HfO$_2$($\bar{1}$11) (monoclinic, clean surface), surface Hf atom (bonded to 5 O, and to 2 F of the adsorbate; 1.3 Å below the adsorbate-free surface's top heavy atom) beside reacted ClF3 (split into ClF (on O) and 2 × F (on Hf)), at a coverage of 0.76/nm² / HSE06 ΔSCF on r2SCAN+rVV10 geometries (remark: its lab check passed, but had no case like this; other products may be lower; less sure for a transition metal in a compound) / core-level Hf 4f7/2 binding-energy shift (relative to the substrate's own line) 0.30 eV
α-cristobalite SiO2(101) with 4.9 single silanols per nm², Hf atom (in C10H10ClHf; bonded to Cl and 10 C, and to O of the surface) of the adsorbed product of the step O-H* + HfCp2Cl2 → O-Hf(C5H5)2Cl* + HCl, coverage 0.61 per nm² / HSE06 ΔSCF on r2SCAN+rVV10 geometries (remark: not checked against measurements; the product may have lower forms; less sure for a transition metal in a compound) / core-level Hf 4f7/2 binding-energy shift (relative to Hf bonded to 2 Cl and 10 C in gaseous HfCp2Cl2) 0.15 eV